DFT results

Task: estimate the r2SCAN+rVV10 result for CsCrP2SeS6 [C2].
Answer: m*h,a 2.7 m_0, hole effective mass along b 3.0 m_0 and mh* (⊥ ab plane) 6.9 m_0

Q: What does r²SCAN give for Ca2YVO6 [P21/c]?
A: The effective mass of holes at 15° to the ab-plane normal is 2.8 m_0, the hole effective mass along b is 6.7 m_0 and the hole effective mass mh* at 15° from [100] is 9.5 m_0.

Task: estimate the r2SCAN+rVV10 result for CeZrSe4 (cerium zirconium selenide) [C2/m].
Answer: hole effective mass mh* at 8° from the (100) normal 0.82 m_0, hole effective mass at 8 degrees from the crystallographic c direction 2.2 m_0 and hole effective mass along b 2.4 m_0

Task: estimate the r²SCAN result for Li6NI2F [Pmmn].
Answer: c-axis hole mass mh,c 2.5 m_0, m*h,a 5.2 m_0 and hole effective mass along b 9.3 m_0

Task: estimate the r²SCAN result for Sr2Ti6O11N2 [Cm].
Answer: hole effective mass along b 3.8 m_0 and effective mass of holes at 25° to the ab-plane normal 48 m_0

Task: estimate the r²SCAN result for Pr3NbO4Cl6 [P63/m].
Answer: hole effective mass in the ab plane 4.5 m_0 and c-axis hole mass mh,c 3.8 m_0

Task: estimate the r²SCAN result for Mg5TiO4(BO3)2 [Pmc21].
Answer: m*h,a 0.79 m_0 and c-axis hole mass mh,c 42 m_0

Task: estimate the r2SCAN+U result for Ca2VO4 [I-42d].
Answer: hole effective mass in the ab plane 32 m_0 and c-axis hole mass mh,c 26 m_0

Task: estimate the r²SCAN result for MgSnSi2O6 [C2/c].
Answer: hole effective mass at 7 degrees from the crystallographic c direction 2.7 m_0, hole effective mass along b 29 m_0 and hole effective mass mh* at 7° from the (100) normal 32 m_0

Q: What does r2SCAN+U give for RbCoFeF6 (rubidium cobalt iron fluoride) [P-1]?
A: The m*h,a is 3.4 m_0 and the effective mass of holes at 22° to the ac-plane normal is 25 m_0.

Q: What does r²SCAN give for zinc molybdate (ZnMoO4) [P-1]?
A: The hole effective mass mh* at 14° from the (100) normal is 9.3 m_0, the hole effective mass at 16 degrees from the crystallographic c direction is 17 m_0 and the hole effective mass at 6° from the b axis is 21 m_0.

Q: What does r2SCAN+rVV10 give for ScNpCl6 (scandium neptunium chloride) [C2/m]?
A: The mh* at 2° from [10−1] is 2.8 m_0, the mh* at 3° from [101] is 18 m_0 and the hole effective mass along b is 46 m_0.